| compound | space group | method | mass per unit volume [g/cm3] | average nearest-neighbour interatomic distance [angstrom] | unit-cell parameter a [angstrom] | b-axis lattice constant [angstrom] | c [angstrom] | conventional unit cell angle β [degrees] |
|---|---|---|---|---|---|---|---|---|
| NbTaS5 | Pm | DFT-r2SCAN | 4.184 | 2.381 | 4.893 | 4.747 | 7.811 | 108.2 |